First-principles data

intermetallic BaGa<sub>2</sub>Al<sub>4</sub> (Cmmm) by r2SCAN meta-GGA -> single-crystal elastic constant C11 105 GPa, single-crystal elastic constant C12 37.2 GPa, single-crystal elastic constant C13 16.8 GPa, single-crystal elastic constant C22 79.3 GPa, single-crystal elastic constant C23 38.2 GPa, single-crystal elastic constant C33 94.6 GPa
BaCa<sub>2</sub>Zn<sub>2</sub>Ge<sub>2</sub> (barium calcium zinc germanide) (R-3m) by r2SCAN meta-GGA -> barium 5p occupation number per atom 6.0, occupied Ba 5p band center relative to the Fermi level -14.36 eV, zinc 3d occupation number per atom 10, occupied Zn 3d band center relative to the Fermi level -8.06 eV, germanium 4s occupation number per atom 1.7, occupied Ge 4s band center relative to the Fermi level -8.98 eV
Sr6PtBi2 (P-62m) by r2SCAN+rVV10 -> net magnetization 0.10 Bohr magnetons per atom
K<sub>2</sub>MgHgI<sub>6</sub> (potassium magnesium mercury iodide) (P1) by r2SCAN+rVV10 -> closest Mg–I contact distance 2.67 Å, closest Hg–I contact distance 2.71 Å, closest K–I contact distance 3.46 Å
barium tetraphosphate (P1) by r2SCAN meta-GGA -> closest P–O contact distance 1.49 Å, closest Ba–O contact distance 2.68 Å
B<sub>2</sub>CaS<sub>4</sub> (Pbcn) by r2SCAN meta-GGA -> closest B–S contact distance 1.78 Å, closest Ca–S contact distance 2.83 Å
Au6Zn8Ge (R-3) by r2SCAN meta-GGA -> spectral width of the indefinite-permittivity range 0.00 eV, average interband contribution to Im(ε) in the 800–2500 nm range 49
YMgPd4Al2 (R-3m) by r2SCAN meta-GGA -> unscreened intraband plasma energy 5.75 eV, minimum Drude plasma frequency over polarization directions 5.10 eV, lowest-energy plasmon 13.18 eV, −ε′/ε″ (633 nm) 1.6, solar absorptance α<sub>s</sub> (opaque) 29 %, visible transmittance T<sub>vis</sub> at a film thickness of 10 nm 48 %
Sc2ZrNi4Ge4 (Immm) by r2SCAN meta-GGA -> germanium 4s occupation number per atom 1.4, occupied Ge 4s band center relative to the Fermi level -9.35 eV, germanium 4p occupation number per atom 3.2, occupied Ge 4p band center relative to the Fermi level -3.43 eV
CoRh<sub>4</sub>Ge<sub>2</sub> (cobalt rhodium germanide) (R-3m) by r2SCAN meta-GGA -> unsigned quadrupole coupling constant (QCC) of Ge 3.20 MHz, highest nuclear quadrupole resonance frequency of germanium 0.533 MHz
Sr3Au4Zn2In2 (P-3m1) by r2SCAN meta-GGA -> Sr 4d projected DOS at the Fermi level (states/eV per Sr atom) 0.56, Au 5d projected DOS at the Fermi level (states/eV per Au atom) 0.060, Zn 3d projected DOS at the Fermi level (states/eV per Zn atom) 0.004, In 5s projected DOS at the Fermi level (states/eV per In atom) 0.066, In 5p projected DOS at the Fermi level (states/eV per In atom) 0.61
Mn<sub>2</sub>CrTe<sub>4</sub> (manganese chromium telluride) (Imma) by HSE06 hybrid DFT -> calculated energy band gap 0.00 eV
ZrIrZn (Cmcm) by r2SCAN meta-GGA -> lightness (L*) 72, colour parameter a* 1, CIE 1976 b* coordinate 2, chroma C* 3
Ca<sub>5</sub>CrN<sub>5</sub> (calcium chromium nitride) (Pbcm) by HSE06 hybrid DFT -> largest unsigned sphere-projected magnetic moment among chromium sites 0.81 μB
RbPdCr<sub>2</sub>O<sub>8</sub> (rubidium palladium chromium oxide) (P-3) by r2SCAN shifted to the HSE06 gap -> calculated onset–gap separation (E<sub>onset</sub> − E<sub>gap</sub>) 0.08 eV, E<sub>onset</sub> (direct absorption, α = 10/μm) 2.09 eV
Bi<sub>2</sub>FeHfO<sub>6</sub> (bismuth iron hafnium oxide) (P2<sub>1</sub>/c) by r2SCAN+U -> maximum spin moment within an atomic sphere 3.47 μB, altermagnetic stabilisation energy, min E<sub>other</sub> − min E<sub>AM</sub> -1.4 meV per magnetic atom